Calculations on a Si atom (bonded to 2 H and 2 N, and to O of the surface) of intact adsorbed SiH2(NEt2)2 on OH-terminated m-HfO$_{2}$($\bar{1}$11) (terminal OH: 2.3 nm⁻², bridging OH: 2.3 nm⁻²) (coverage 0.57 × 10¹⁴ cm⁻²) with r2SCAN on r2SCAN+rVV10 geometries yield a ground-state Bader charge of Si of 2.87 e, a QTAIM charge of Si in the presence of the core hole, including the hole's charge of 2.40 e and a Bader electrons gained by the adsorbate upon core-hole creation (overestimates the charge transfer) of 0.31.

Calculations on the etch reaction 1/2 Y2O3(s) + 3 Hdmae(g) → Y(dmae)3(g) + 1.5 H2O(g) (dmae = 2-dimethylaminoethoxide) of bulk crystalline Y$_{2}$O$_{3}$ (space group Ia-3) with r2SCAN+rVV10 yield an overall reaction energy, normalised to the number of atoms removed of 1.05 eV.

With r2SCAN+rVV10, we obtain for a neutral N atom on Si's site in H-covered 3C-SiC(001)-2×1 (1.52 nm² cell) an average N–host bond length in the top atomic layer with the site's H removed of 1.66 angstrom.

Calculations on a surface Pd atom (bonded to 9 Pd, and to Cl of the adsorbate; 0.1 Å above the adsorbate-free surface's top heavy atom; one of 6 alike) beside the adsorbed product of the step TiCl4 → TiCl3* + Cl* on adsorbate-free Pd(111) (coverage 0.95 × 10¹⁴ cm⁻²) with PBEsol ΔSCF on r2SCAN+rVV10 geometries (remark: its lab check passed, but had no case like this; the product may have lower forms) yield a Pd 3d5/2 binding energy (referenced to the Fermi level, calibrated to one measured line) of 334.86 eV and a Pd 3d5/2 relative binding energy (substrate line set to zero) of -0.23 eV.

Calculations on an O atom (bonded to 3 Ga; 2.82 Å from the defect) at an O vacancy (charge 0; the missing O was bonded to 2 Ga and 1 Zn; nearest metals Ga at 1.4 Å, Ga at 1.6 Å, Zn at 2.3 Å, Ga at 2.8 Å and Ga at 3.2 Å) in amorphous Ga-Zn-O with Ga:Zn = 5:1 with DFT (r2SCAN) (remark: not checked against measurements; a learned potential made the glass; with the core hole its sign may differ) yield an initial-state O 1s core-level shift (CLS) from the mean O binding energy in the defect-free film of 0.07 eV and an initial-state oxygen 1s core-electron binding energy minus that of the same atom without the defect of -0.16 eV.

With DFT (r2SCAN), we obtain for the V_N–P complex in molybdenum mononitride (space group #62) (P adjacent to 6 Mo and 6 N) (remark: not checked against measurements; the small cell strains the interstitial, raising its energy) an E$_{b}$ of interstitial P to the vacancy (no ZPE, E$_{b}$ > 0 for attraction) of 4.37 eV and a vacancy trapping energy of interstitial phosphorus with zero-point correction (positive when trapping is favorable) of 4.37 eV.

With HISS, we obtain for indium on the aluminum site near the interface of a-Al$_{2}$O$_{3}$ on a-InGaZnO$_{4}$ (4.5 Å into the amorphous Al2O3 from interface 2, at a site bonded to 5 O, Fermi level at the VBM of amorphous InGaZnO4, against tetragonal In and fcc Al) (remark: one site in one model; not converged with the cell's size; a hybrid's energy for a metal is a doubtful reference; not checked against measurements) a formation energy of the 0 charge state of 4.22 eV.

With DD-r2SCAN, we obtain for N on O's site in HfZrO4 (space group Pc) (on the O site with 2 Hf + 2 Zr neighbours at a mean 2.19 Å, net spin 1 μB at charge 0 and 0 μB at charge -1, in a metastable form at charge 0) (remark: one charge is never the lowest (negative U); the host also self-traps holes; such barriers missed their lab check, and real ones can be far lower) a Marcus barrier height for hole trapping at the defect with charge -1 of 0.10 eV.

With DFT (r2SCAN), we obtain for an O atom (neighbours Ga at 1.94 Å (which has 4 O), Zn at 2.01 Å (4 O), Zn at 2.04 Å (4 O), Ga at 2.14 Å (4 O); 2.61 Å from the defect) at an O vacancy (charge 0; the missing O was bonded to 3 Ga; nearest metals Ga at 1.6 Å, Ga at 1.7 Å, Ga at 2.4 Å, Zn at 3.0 Å and Zn at 3.4 Å) in amorphous Ga-Zn-O with Ga:Zn = 1:1 (remark: not checked against measurements; a learned potential made the glass; with the core hole its sign may differ) an initial-state O 1s core-level shift (CLS) from the mean O binding energy in the defect-free film of 0.77 eV and an initial-state oxygen 1s core-electron binding energy minus that of the same atom without the defect of 0.61 eV.

Calculations on an N atom (bonded to 1 C at 1.42 Å and 4 Ti at 2.16 to 2.22 Å; bonded to the added C; in the electrode's outer plane) at C on O's site (1.0 Å outside the electrode's outer plane) in a stack of stack of HfO$_{2}$ (monoclinic, (010) orientation) between TiN(001) electrodes with its oxygen content raised by 7.5 atoms/nm² with LAK ΔSCF on r2SCAN geometries (remark: atoms' shifts narrowly missed their lab check; one small model of the interface; includes a wider rearrangement of the stack; atoms move off their sites) yield a N 1s BE (vs. E$_{F}$, calibrated to one measured line) of 397.63 eV and a ΔE$_{B}$(N 1s) relative to the electrode-interior average without the defect of 0.63 eV.

Calculations on Rh(acac)(cod)/O$_{2}$ thermal ALD of Rh on the Rh(100) substrate with an added H$_{2}$ step at the end of each cycle (doses: 10 Pa for 2 s then 100 Pa for 10 s then 100 Pa for 10 s, with 5 s purges, acac: acetylacetonate, cod: 1,5-cyclooctadiene) with a mean-field microkinetic model on r2SCAN+rVV10//rev-vdW-DF2 (worse than guessing on published processes) (remark: this model missed its lab check; the model has no sink for the precursor's carbon, so any that stays limits growth; saturation is unsure, as dense layers rebuild the surface; no growth of Rh; that may be false, as this functional puts deposition too far uphill) yield a net GPC (Rh, 100 °C) of 0.00 atoms/nm².

With scalar-relativistic PBE0, we obtain for an isolated pair of neutral Lu atoms (lowest electronic state found, relative to the separate atoms) (remark: not checked against measurements) an interaction energy ΔE$_{int}$ at 0.9 Å of 425.6 eV, an interaction energy ΔE$_{int}$ at 1 Å of 253.1 eV, an interaction energy ΔE$_{int}$ at 1.1 Å of 154.8 eV, an interaction energy ΔE$_{int}$ at 1.2 Å of 97.68 eV, an interaction energy ΔE$_{int}$ at 1.3 Å of 62.30 eV and an interaction energy ΔE$_{int}$ at 1.4 Å of 40.33 eV.

With LAK with a full core hole on r2SCAN geometries, we obtain for an O atom (neighbours Ga at 1.81 Å (which has 4 O), Ga at 1.85 Å (4 O), Ga at 1.91 Å (4 O)) in amorphous In-Ga-O with In:Ga = 1:2 (sample 7, generated by quenching, no defect introduced, smeared by 1 eV, energy axis anchored to the peak position measured for ZnO) (remark: not checked against measurements; a learned potential made the glass) an absolute height of the 1st of 3 peaks in the oxygen K-edge absorption spectrum of 0.76 Mb, a maximum cross-section σ$_{max}$ of O K-edge absorption peak 2 of 3 of 1.31 Mb and an O K-edge NEXAFS cross section at the 3rd of 3 maxima of 0.40 Mb.

With r2SCAN+rVV10, we obtain for the ligand transfer F* + In(CH3)3 → CH3* + InF(CH3)2, which hands CH3 to a top Zr atom (originally bonded to 5 F and 3 O) on F-terminated m-ZrO$_{2}$($\bar{1}$11) (18.0 F nm⁻²) (1.33 nm^2 surface supercell) (remark: the starting site has a lower form; the surface is metastable, as it has a lower form) a C-Zr separation at the saddle point (bond formed in the reaction) of 2.63 angstrom, an In-F separation at the saddle point (bond formed in the reaction) of 2.21 angstrom, an In-C separation at the saddle point (bond broken in the reaction) of 2.41 angstrom, a F-Zr separation at the saddle point (bond broken in the reaction) of 2.00 angstrom and a lower bound on the magnitude of the transition-state imaginary frequency of 40 1/cm.

With r2SCAN with half a core hole, we obtain for an O atom (neighbours Ga at 1.84 Å (which has 4 O), Ga at 1.87 Å (4 O), In at 2.17 Å (5 O); 2.86 Å from the defect) at an O vacancy (charge +2; the missing O was bonded to 2 Ga and 1 Zn; nearest metals Zn at 2.2 Å, In at 2.5 Å, Ga at 2.7 Å, Ga at 3.0 Å and Zn at 3.2 Å) in In-Ga-Zn oxide (amorphous, 2:3:1 metal atomic ratio) (remark: such values missed their lab check; a learned potential made the glass) an O K-edge NEXAFS onset shift referenced to the same atom without the defect of 0.15 eV and an O K-edge XANES centroid shift (same atom, with defect minus without) of -0.07 eV.

With HSE06 on r2SCAN geometries, we obtain for an O atom (bonded to 1 In and 2 Ga; 3.92 Å from the defect) at interstitial H (charge +1; as a hydroxyl; nearest metals In at 2.4 Å, In at 2.4 Å, In at 3.0 Å, Ga at 3.1 Å and Ga at 3.1 Å) in amorphous In-Ga oxide (In:Ga = 2:1) (remark: such values missed their lab check; a learned potential made the glass) a ¹⁷O quadrupolar coupling constant C_Q of 4.62 MHz.

With r2SCAN+rVV10 on rev-vdW-DF2 geometries, we obtain for an ordered monolayer of the thiol C12H10S (R-SH → RS* + ½ H2, R = biphenyl-4-yl) on bare Al(111) substrate (surface density 4.84 molecules per nm², 2 in each cell) (remark: not checked against measurements) a substrate workfunction (WF) before SAM deposition of 4.16 eV.

With r2SCAN on HSE06 geometries, we obtain for a defect pair of a Fe atom occupying a Ga lattice site and a S atom occupying an O lattice site in monoclinic gallium sesquioxide (charge +2, spin 5/2, on the O site with 3 Ga at a mean 1.91 Å and the Ga site with 6 O at a mean 2.00 Å, about C1 symmetry, nucleus: Ga with 4 O at 1.84 to 1.86 Å, 3.37 Å from the atom with the most spin) a ∫(ρ↑ − ρ↓) dV over the atom's Voronoi cell of 0.008 electrons.

Calculations on B-O bond breaking by aqueous HF etchant in a B(OH)$_{2}$-OSi(OH)$_{3}$ cluster model of BSG (borosilicate glass) (4 additional explicit H₂O, etchant at 1 mol L⁻¹, associative reaction path) with ωB97M-V/SMD//B3LYP-D4 (remark: this method missed its lab check) yield a reactant complex (RC) electronic energy relative to infinitely separated reactants of -54.0 kJ mol⁻¹, an electronic energy of transition state 1 (boron–fluorine bond formation) referenced to the infinitely separated reactants of -27.5 kJ mol⁻¹, an electronic energy of formation of the first intermediate (adduct) from the isolated reactants of -58.7 kJ mol⁻¹, an electronic energy of the second saddle point (H transfer) relative to the separated-reactant asymptote of -34.3 kJ mol⁻¹, a relative electronic energy of the second intermediate (adduct, separated reactants set to zero) of -40.3 kJ mol⁻¹ and an electronic energy of TS3 (B-O bond cleavage) relative to the separated reactants of -38.3 kJ mol⁻¹.

Calculations on the aqueous cleavage of the Si-O bond of SiF3-OSi(OH)3 (a cluster model of SiO2) by H3PO4 (6 further explicit waters, etchant at 1 mol/L, associative path) with ωB97M-V/SMD//B3LYP-D4 (remark: this method missed its lab check; no saddle was found, so a constrained structure stands in for it) yield an electronic energy of transition state 1 (silicon–oxygen bond formation) referenced to the infinitely separated reactants of -42.1 kJ mol⁻¹.

Calculations on a Mo atom occupying an Al lattice site in aluminium nitride (spin state with total moment 0 μB for defect charge +3 and 1 μB for defect charge +2) with hybrid DFT (HSE06) (remark: such values missed their lab check) yield a luminescence band width at 0 K for capture of an electron by the defect with charge +3 of 0.56 eV.

Calculations on the ligand transfer F* + SnCl4 → Cl* + SnFCl3, which hands Cl to the added Al atom (originally bonded to 5 F) on α-AlF$_{3}$(01$\bar{1}$2) with an added AlF$_{3}$ monomer (1.92 nm^2 surface supercell) with r2SCAN+rVV10 yield an atomic charge of the reacting Al atom at the transition state from Bader analysis of 2.62 e, an atomic charge of the reacting F atom at the transition state from Bader analysis of -0.76 e, an atomic charge of the reacting Sn atom at the transition state from Bader analysis of 2.22 e and an atomic charge of the reacting Cl atom at the transition state from Bader analysis of -0.77 e.

With LAK on r2SCAN geometries, we obtain for an O atom (bonded to 1 In, 1 Ga and 1 Zn at 1.88 to 2.05 Å) in a-InGaZnO$_{4}$ (cooling rate 3 K/ps) (pristine structure from quench run 6) (remark: such values missed their lab check; a learned potential made the glass) a ¹⁷O quadrupolar coupling constant C_Q of 5.51 MHz.

With PBE0-D3(BJ)//ωB97X-D3(BJ), we obtain for the gas-phase protolysis TaH2Cp2F + HF → TaHCp2F2 + H2 (remark: the same calculation in ωB97M-V missed its lab check on activation energies) an activation enthalpy ΔH‡ at 298 K for the singlet pathway from isolated reactants of 47.3 kJ mol⁻¹.